Calculated properties

Within r2SCAN, the perfect screw dislocation in aluminium arsenide (F-43m, No. 216) (Burgers vector 1/2⟨110⟩, line along ⟨110⟩, core structure: shuffle set, in the middle of a six-membered ring, dipole array with cores 20 Å apart) (remark: not checked against measurements) is found to have an E_c at r_0 = b of 0.445 eV/Å, an E/L (core + elastic) of 0.812 eV/Å, a Kb²/4π of 0.336 eV/Å and a ΔV/L of the dislocation of 0.5 Å³/Å.